Simulation summary

## zincblende AlP (No. 216), Pd dopant on an Al site (Pd_Al)
HSE06 results
remark: a charge may not be stable
lowest stable net charge: -2 e

## α-quartz germanium(IV) oxide, gadolinium replacing germanium
HSE06 results
remark: not checked against measurements
lowest stable net charge: -1 e

## sphalerite ZnTe, Mn at an interstitial site (Mn_i)
DD-RSH-CAM results
remark: a lower state may be missing; the guest may have taken a host atom's site; this method missed its lab check
lowest stable net charge: 0.00 e

## cubic ZnS, As at an interstitial site (As_i)
r²SCAN with HSE06 band edges results
remark: a lower state may be missing; a further charge may be stable
lowest stable net charge: -1 e